Y2Be2SiO7 (P-421m)
functional: r²SCAN
shear modulus: 97 GPa
Young's modulus: 245 GPa

ZnNiO₂ (R-3m)
functional: r2SCAN+U
density: 6.86 g/cm³
energy above competing phases: 61 meV/atom

PbTiO₃(11-23) slab (R3m)
functional: r²SCAN
surface energy: 0.9 J/m2

Bi2ZnTiO6 (I4mm)
functional: a switching path (energies and Berry phases in r2SCAN+U)
ideal switching field: 34.9 MV/cm